crystal; space group; case; method; remark; result
4H-SiC; P63mc; As on Si's site next to P on C's site, on the hexagonal site of C and the quasi-cubic site of Si, net spin 1 μB at charge +1 and 0 μB at charge 0; DFT-r2SCAN; "one charge is never the lowest (negative U); the same atoms are lower as another defect"; "generalised configuration coordinate offset ΔQ between the +1 and 0 charge states 2.14 amu^½ Å; largest single-atom relaxation between charge states +1 and 0 0.23 Å"
interstitial H near the interface of amorphous HfO2 on amorphous In2O3; -; 3.2 Å into the amorphous In2O3 from interface 1, bonded to 1 O at charge +1, bonded to 1 In at charge -1; DFT-HSE06; "one site in one model; one charge is only metastable; not converged with the cell's size; this method missed its lab check; includes rebonding"; mass-weighted structural difference between the equilibrium geometries in charge states +1 and -1 16.3 amu^½ Å
BN; F-43m; Cr on B's site, net spin 4 μB at charge -1 and 5 μB at charge -2; DFT-r2SCAN; -; "generalised configuration coordinate offset ΔQ between the -1 and -2 charge states 0.44 amu^½ Å; largest single-atom relaxation between charge states -1 and -2 0.07 Å"
C; Fd-3m; interstitial C, net spin 1 μB at charge +1 and 0 μB at charge 0; DFT-HSE06; "the spin is unsure; may be a broken-symmetry spin state"; "generalised configuration coordinate offset ΔQ between the +1 and 0 charge states 0.53 amu^½ Å; largest single-atom relaxation between charge states +1 and 0 0.05 Å"
Si-I; -; complex formed by a substitutional sulfur impurity and oxygen in an interstitial position (S_Si–O_i), net spin 1 μB at charge +1 and 0 μB at charge 0, in a metastable form at charge 0; DD-r²SCAN; -; "generalised configuration coordinate offset ΔQ between the +1 and 0 charge states 2.47 amu^½ Å; largest single-atom relaxation between charge states +1 and 0 0.24 Å"
HfZrO4; Pc; Ta on Hf's site, net spin 0 μB at charge -3 and 1 μB at charge -4; DD-r²SCAN; -; "generalised configuration coordinate offset ΔQ between the -3 and -4 charge states 7.48 amu^½ Å; largest single-atom relaxation between charge states -3 and -4 0.41 Å"
bixbyite In2O3; Ia-3; complex formed by nitrogen replacing oxygen and an indium monovacancy (N_O–V_In), on the In site with 6 O neighbours at a mean 2.19 Å, net spin 0 μB at charge +2 and 1 μB at charge +1; DFT-HSE06; "it has rearranged away from the named sites; one charge is never the lowest (negative U)"; "generalised configuration coordinate offset ΔQ between the +2 and +1 charge states 3.04 amu^½ Å; largest single-atom relaxation between charge states +2 and +1 0.25 Å"
MgO; Fm-3m; palladium replacing magnesium (Pd_Mg), net spin 2 μB at charge 0 and 1 μB at charge -1; HISS; -; "generalised configuration coordinate offset ΔQ between the 0 and -1 charge states 1.52 amu^½ Å; largest single-atom relaxation between charge states 0 and -1 0.18 Å"